DFT results

cubic Al1 Ru1 (Pm-3m), uniaxial tension along [111] superimposed on a constant hydrostatic pressure of 8 GPa, other stress components relaxed, stress and strain relative to the hydrostatic state by DFT-r2SCAN (remark: run without spin, though a magnetic state lies lower at the highest stress) → bond distance r_Ru–Al (bond with the largest elongation, ε_tensile = 12.5%) 2.872 Å